Simulation summary

the barium magnesium bismuth fluoride BaMgBiF (P4/nmm, No. 129) was studied in r2SCAN, where its V/N equals 26.8 Å³/atom.
ordered Hf2.5Zr0.5CP (Amm2, No. 38) was studied in HSE06, where its calculated VBM–CBM gap equals 0.00 eV.
the copper aluminum indium selenide CuAl3In2Se8 (P-4, No. 81) was studied in HSE12 (remark: doubtful: the result may have an error that comes from the set-up or the analysis), where its energy at which optical absorption first reaches 10 per micrometre equals 3.385 eV.
EuI3O9 (P21/c) was studied in PBEsol, where its calculated VBM–CBM gap equals 0.00 eV.